Formula  Symmetry  System  Method  Mean outward shift of the defect site's first shell of neighbours [Å]  Largest shift of a host atom [Å]
Sr2PtZn7  P-4m2  neutral Pt-on-Zn antisite (site 1 of 5), 30-atom cell  DFT-r2SCAN  -0.005  0.230